First-principles data

Formula	Symmetry	Method	Result
CsKPo	Pnma	r²SCAN+rVV10	absolute value of eQV_zz/h at the potassium nucleus 0.728 MHz; maximum potassium nuclear quadrupole resonance (NQR) frequency 0.376 MHz; principal component of the electric field gradient at the polonium site 3.02 ×10²¹ V/m²; Po-site field-gradient asymmetry parameter 0.00
Ba2MgAu3Zn4	P-4m2	r²SCAN	absolute value of eQV_zz/h at the magnesium nucleus 3.53 MHz; maximum magnesium nuclear quadrupole resonance (NQR) frequency 1.06 MHz
NaYbCu2F8	I422	r²SCAN+U	absolute value of eQV_zz/h at the copper nucleus 92.3 MHz; maximum copper nuclear quadrupole resonance (NQR) frequency 46.2 MHz; principal component of the electric field gradient at the fluorine site 8.12 ×10²¹ V/m²; F-site field-gradient asymmetry parameter 0.37
Hf3TcRu2	P4/mmm	r²SCAN	absolute value of eQV_zz/h at the ruthenium nucleus 21.9 MHz; maximum ruthenium nuclear quadrupole resonance (NQR) frequency 6.56 MHz